DFT results

According to r2SCAN shifted to the HSE06 gap, Cs₂Ca₂NpO₆ (No. 12) has a long-wavelength refractive index of 1.80, a clamped-ion dielectric permittivity ε(∞) of 3.25, an optical constant n at 589 nm of 1.83, a long-wavelength Δn of 0.071, a birefringence at a wavelength of 589 nm of 0.077 and an Abbe number (ν_d) of 38. According to r2SCAN+rVV10 shifted to the HSE06 gap, CsTlAsH (No. 156) has a long-wavelength refractive index of 2.71, a clamped-ion dielectric permittivity ε(∞) of 7.33, an optical constant n at 589 nm of 3.51, a long-wavelength Δn of 0.427, a birefringence at a wavelength of 589 nm of 0.884 and an optical absorption edge at 1 μm⁻¹ (direct transitions only) of 1.70 eV. At the r2SCAN+rVV10 shifted to the HSE06 gap level, C7H6AgF3N4O3S (P21) shows a long-wavelength refractive index of 1.71, a clamped-ion dielectric permittivity ε(∞) of 2.91, an optical constant n at 589 nm of 1.74, a long-wavelength Δn of 0.273, a birefringence at a wavelength of 589 nm of 0.301 and an Abbe number (ν_d) of 32. At the r2SCAN+rVV10 shifted to the HSE06 gap level, InTa₄Te₆Se₂ (No. 44) shows a long-wavelength refractive index of 3.71, a clamped-ion dielectric permittivity ε(∞) of 13.7, an optical constant n at 589 nm of 3.41, a long-wavelength Δn of 0.163, a birefringence at a wavelength of 589 nm of 0.538 and an optical absorption edge at 1 μm⁻¹ (direct transitions only) of 1.06 eV. At the r2SCAN shifted to the HSE06 gap level, Cs₂U₃O₈(TeO₃)₂ (No. 2) shows a long-wavelength refractive index of 1.83, a clamped-ion dielectric permittivity ε(∞) of 3.36, an optical constant n at 589 nm of 1.87, a long-wavelength Δn of 0.089, a birefringence at a wavelength of 589 nm of 0.096 and an Abbe number (ν_d) of 28. At the r2SCAN+U shifted to the HSE06 gap level, RbGdNiO₃ (No. 63) shows a long-wavelength refractive index of 1.84, a clamped-ion dielectric permittivity ε(∞) of 3.40, an optical constant n at 589 nm of 1.89, a long-wavelength Δn of 0.137, a birefringence at a wavelength of 589 nm of 0.161 and an Abbe number (ν_d) of 27. At the r2SCAN+rVV10 shifted to the HSE06 gap level, indium(I) chloride (No. 63) shows a long-wavelength refractive index of 2.53, a clamped-ion dielectric permittivity ε(∞) of 6.40, an optical constant n at 589 nm of 2.86, a long-wavelength Δn of 0.281, a birefringence at a wavelength of 589 nm of 0.522 and an optical absorption edge at 1 μm⁻¹ (direct transitions only) of 1.83 eV. According to r2SCAN+rVV10 shifted to the HSE06 gap, P4S5 (P21) has a long-wavelength refractive index of 2.41, a clamped-ion dielectric permittivity ε(∞) of 5.79, an optical constant n at 589 nm of 2.54, a long-wavelength Δn of 0.239, a birefringence at a wavelength of 589 nm of 0.279 and an Abbe number (ν_d) of 14. At the r2SCAN+rVV10 shifted to the HSE06 gap level, RbHoCdBr₆ (No. 163) shows a long-wavelength refractive index of 1.79, a clamped-ion dielectric permittivity ε(∞) of 3.19, an optical constant n at 589 nm of 1.82, a long-wavelength Δn of 0.018, a birefringence at a wavelength of 589 nm of 0.023 and an Abbe number (ν_d) of 28. According to r2SCAN+rVV10 shifted to the HSE06 gap, C₉H₃BrOS₂ (No. 2) has a long-wavelength refractive index of 2.04, a clamped-ion dielectric permittivity ε(∞) of 4.14, an optical constant n at 589 nm of 2.17, a long-wavelength Δn of 0.356, a birefringence at a wavelength of 589 nm of 0.458 and an Abbe number (ν_d) of 8.1. At the r2SCAN shifted to the HSE06 gap level, Cs₂AgCuF₆ (No. 139) shows a long-wavelength refractive index of 2.23, a clamped-ion dielectric permittivity ε(∞) of 4.98, an optical constant n at 589 nm of 4.81, an optical absorption edge at 1 μm⁻¹ (direct transitions only) of 2.00 eV, a theoretical onset energy in excess of the band gap E_g of 0.33 eV and an optical absorption edge at 10 μm⁻¹ (direct transitions only) of 2.07 eV. According to r2SCAN shifted to the HSE06 gap, K₃Ce₂NpN₆ (No. 12) has a long-wavelength refractive index of 2.50, a clamped-ion dielectric permittivity ε(∞) of 6.27, an optical constant n at 589 nm of 2.72, a long-wavelength Δn of 0.519, a birefringence at a wavelength of 589 nm of 0.676 and an optical absorption edge at 1 μm⁻¹ (direct transitions only) of 2.78 eV. According to r2SCAN shifted to the HSE06 gap, Sr₆CaZr(BO₃)₆ (No. 148) has a long-wavelength refractive index of 1.72, a clamped-ion dielectric permittivity ε(∞) of 2.95, an optical constant n at 589 nm of 1.74, a long-wavelength Δn of 0.011, a birefringence at a wavelength of 589 nm of 0.011 and an Abbe number (ν_d) of 58. According to r2SCAN+rVV10 shifted to the HSE06 gap, TlBi₂Cl₇ (No. 2) has a long-wavelength refractive index of 2.12, a clamped-ion dielectric permittivity ε(∞) of 4.48, an optical constant n at 589 nm of 2.20, a long-wavelength Δn of 0.033, a birefringence at a wavelength of 589 nm of 0.036 and an Abbe number (ν_d) of 19. At the r2SCAN shifted to the HSE06 gap level, SrAcON (No. 123) shows a long-wavelength refractive index of 2.33, a clamped-ion dielectric permittivity ε(∞) of 5.42, an optical constant n at 589 nm of 2.47, a long-wavelength Δn of 0.102, a birefringence at a wavelength of 589 nm of 0.391 and an optical absorption edge at 1 μm⁻¹ (direct transitions only) of 1.19 eV. At the r2SCAN+rVV10 shifted to the HSE06 gap level, Ba₅PtSe₄ (No. 139) shows a long-wavelength refractive index of 2.46, a clamped-ion dielectric permittivity ε(∞) of 6.07, an optical constant n at 589 nm of 2.82, a long-wavelength Δn of 0.059, a birefringence at a wavelength of 589 nm of 0.124 and an optical absorption edge at 1 μm⁻¹ (direct transitions only) of 1.88 eV. According to r2SCAN+rVV10 shifted to the HSE06 gap, Rb2CeSe3 (C2/m) has a long-wavelength refractive index of 2.36, a clamped-ion dielectric permittivity ε(∞) of 5.57, an optical constant n at 589 nm of 3.45, a long-wavelength Δn of 0.195, a birefringence at a wavelength of 589 nm of 1.042 and an optical absorption edge at 1 μm⁻¹ (direct transitions only) of 2.04 eV. At the r2SCAN+rVV10 shifted to the HSE06 gap level, C11H11N5O7 (P-1) shows a long-wavelength refractive index of 1.87, a clamped-ion dielectric permittivity ε(∞) of 3.51, an optical constant n at 589 nm of 2.03, a long-wavelength Δn of 0.618, a birefringence at a wavelength of 589 nm of 0.824 and an optical absorption edge at 1 μm⁻¹ (direct transitions only) of 2.71 eV. At the r2SCAN+U shifted to the HSE06 gap level, CaV₄O₉ (No. 85) shows a long-wavelength refractive index of 1.98, a clamped-ion dielectric permittivity ε(∞) of 3.93, an optical constant n at 589 nm of 2.03, a long-wavelength Δn of 0.260, a birefringence at a wavelength of 589 nm of 0.272 and an Abbe number (ν_d) of 33. At the r2SCAN+U shifted to the HSE06 gap level, Na₂U₂O₅F₂ (No. 139) shows a long-wavelength refractive index of 1.81, a clamped-ion dielectric permittivity ε(∞) of 3.28, an optical constant n at 589 nm of 1.85, a long-wavelength Δn of 0.096, a birefringence at a wavelength of 589 nm of 0.106 and an Abbe number (ν_d) of 27. At the r2SCAN+U shifted to the HSE06 gap level, FeZrF₆ (No. 2) shows a long-wavelength refractive index of 1.49, a clamped-ion dielectric permittivity ε(∞) of 2.22, an optical constant n at 589 nm of 1.51, a long-wavelength Δn of 0.020, a birefringence at a wavelength of 589 nm of 0.024 and an Abbe number (ν_d) of 49. At the r2SCAN+rVV10 shifted to the HSE06 gap level, Sn₂O(C₄O₄)·H₂O (No. 12) shows a long-wavelength refractive index of 2.06, a clamped-ion dielectric permittivity ε(∞) of 4.24, an optical constant n at 589 nm of 2.16, a long-wavelength Δn of 0.356, a birefringence at a wavelength of 589 nm of 0.424 and an Abbe number (ν_d) of 13. At the r2SCAN shifted to the HSE06 gap level, CaPb3Cl4F4 (P4mm) shows a long-wavelength refractive index of 1.99, a clamped-ion dielectric permittivity ε(∞) of 3.96, an optical constant n at 589 nm of 2.04, a long-wavelength Δn of 0.081, a birefringence at a wavelength of 589 nm of 0.091 and an Abbe number (ν_d) of 29. According to r2SCAN+rVV10 shifted to the HSE06 gap, C14H12F12I2N2 (P-1) has a long-wavelength refractive index of 1.62, a clamped-ion dielectric permittivity ε(∞) of 2.63, an optical constant n at 589 nm of 1.64, a long-wavelength Δn of 0.211, a birefringence at a wavelength of 589 nm of 0.230 and an Abbe number (ν_d) of 44.